Compound  System  Functional  Remark  Result
orthorhombic Hf0.5Zr0.5O2 between TiN(111) electrodes with 5.6 more O per nm²  interstitial N (1.5 Å outside the electrode's outer plane that the polarization points towards; nearest its centre are N at 0.0 Å, Ti at 2.1 Å and Hf at 2.1 Å) in a stack  PBEsol on r²SCAN geometries  atoms' shifts narrowly missed their lab check; one small model of the interface; the oxide has a head-to-head domain wall; includes a wider rearrangement of the stack  defect-induced O 1s core-level binding-energy shift without final-state effects, for an individual atom 3.4 Å from the defect centre -0.08 eV
amorphous InGaZn$_{4}$O$_{7}$ capped with amorphous Al$_{2}$O$_{3}$  interstitial O (charge -2; 2.2 Å into the amorphous InGaZn4O7 from the interface; nearest its centre are O at 0.0 Å, In at 2.1 Å and In at 2.1 Å) in a stack  PBEsol on HSE06 geometries  atoms' shifts narrowly missed their lab check; one small model of the interface; includes a wider rearrangement of the stack  defect-induced O 1s core-level binding-energy shift without final-state effects, for an individual atom 2.9 Å from the defect centre -0.57 eV; defect-induced chemical shift of the zinc 2p binding energy (initial state, one atom, lower-valued of 2 environments at 3.0 Å from the defect centre) -0.43 eV; defect-induced chemical shift of the zinc 2p binding energy (initial state, one atom, higher-valued of 2 environments at 3.0 Å from the defect centre) -0.36 eV; defect-induced O 1s core-level binding-energy shift without final-state effects, for an individual atom 3.0 Å from the defect centre -0.86 eV; defect-induced O 1s core-level binding-energy shift without final-state effects, for an individual atom 3.1 Å from the defect centre -0.40 eV; defect-induced Zn 2p core-level binding-energy shift without final-state effects, for an individual atom 3.2 Å from the defect centre -0.69 eV
a-Al$_{2}$O$_{3}$/SnO(001) heterostructure  regular Sn-Al bond with added H (charge +1; 0.3 Å into the SnO from the interface; nearest its centre are Al at 1.3 Å, O at 1.7 Å and H at 1.8 Å) in a stack  PBEsol on HSE06+D3(BJ) geometries  atoms' shifts narrowly missed their lab check; one small model of the interface; the passivant doesn't stay bonded at the defect; the named bond stays whole, and another breaks  defect-induced O 1s core-level binding-energy shift without final-state effects, for an individual atom 4.6 Å from the defect centre 0.40 eV
amorphous HfO2 on monolayer WS2  interstitial H (charge +1; 5.8 Å into the amorphous HfO2 from the interface; nearest its centre are H at 0.0 Å, O at 1.0 Å and O at 2.3 Å) in a stack  PBEsol on HSE06+D3(BJ) geometries  atoms' shifts narrowly missed their lab check; one small model of the interface  defect-induced O 1s core-level binding-energy shift without final-state effects, for an individual atom 1.0 Å from the defect centre 1.50 eV; defect-induced initial-state O 1s binding-energy shift averaged over 3 atoms 2.3 Å from the defect center 0.20 eV; defect-induced initial-state O 1s binding-energy shift averaged over 2 atoms 2.7 Å from the defect center 0.15 eV; initial-state Hf 4f core-level shift (CLS) in binding energy due to the defect for a single atom at 2.7 Å from its centre (3rd highest in value of 3 inequivalent sites there) 0.18 eV; initial-state contribution to the defect-induced Hf 4f binding-energy shift ΔE$_{B}$ of an individual atom 2.7 Å from the defect center (algebraically 2nd highest of 3 distinct shifts at that distance) 0.27 eV; initial-state Hf 4f core-level shift (CLS) in binding energy due to the defect for a single atom at 2.7 Å from its centre (highest in value of 3 inequivalent sites there) 0.34 eV
Hf$_{0.5}$Zr$_{0.5}$O$_{2}$ (orthorhombic, (100) orientation) on SiO$_{2}$ (amorphous)  O vacancy (charge 0; 4.5 Å into the orthorhombic Hf0.5Zr0.5O2 from the interface; nearest its centre are Hf at 2.1 Å, Zr at 2.1 Å and Hf at 2.3 Å) in a stack  PBEsol on HSE06 geometries  atoms' shifts narrowly missed their lab check; one small model of the interface; the alloy is an ordered stand-in  defect-induced initial-state O 1s binding-energy shift averaged over 2 atoms 2.8 Å from the defect center (higher-valued of 2 site types at that distance) 0.11 eV; defect-induced O 1s core-level binding-energy shift without final-state effects, for an individual atom 3.0 Å from the defect centre 0.03 eV; defect-induced Zr 3d core-level binding-energy shift without final-state effects, for an individual atom 3.1 Å from the defect centre -0.09 eV; defect-induced O 1s core-level binding-energy shift without final-state effects, for an individual atom 3.2 Å from the defect centre 0.01 eV; defect-induced O 1s core-level binding-energy shift without final-state effects, for an individual atom 3.4 Å from the defect centre -0.01 eV; defect-induced Zr 3d core-level binding-energy shift without final-state effects, for an individual atom 3.4 Å from the defect centre -0.03 eV
amorphous In$_{2}$O$_{3}$ capped with amorphous HfO$_{2}$  O vacancy with 2 N in place of 2 O beside it (charge +6; 0.7 Å into the amorphous In2O3 from the interface; nearest its centre are O at 1.1 Å, Hf at 1.2 Å and N at 2.1 Å) in a stack  PBEsol on HSE06 geometries  atoms' shifts narrowly missed their lab check; one small model of the interface; includes a wider rearrangement of the stack; an unsure alignment; atoms move off their sites; the defect has rebonded away from its first site  defect-induced O 1s core-level binding-energy shift without final-state effects, for an individual atom 2.8 Å from the defect centre 3.22 eV; defect-induced chemical shift of the indium 3d binding energy (initial state, one atom, lower-valued of 2 environments at 2.9 Å from the defect centre) 0.85 eV; defect-induced chemical shift of the indium 3d binding energy (initial state, one atom, higher-valued of 2 environments at 2.9 Å from the defect centre) 1.30 eV; defect-induced In 3d core-level binding-energy shift without final-state effects, for an individual atom 3.1 Å from the defect centre -0.06 eV; defect-induced O 1s core-level binding-energy shift without final-state effects, for an individual atom 3.5 Å from the defect centre 0.55 eV; defect-induced Hf 4f core-level binding-energy shift without final-state effects, for an individual atom 3.6 Å from the defect centre 0.38 eV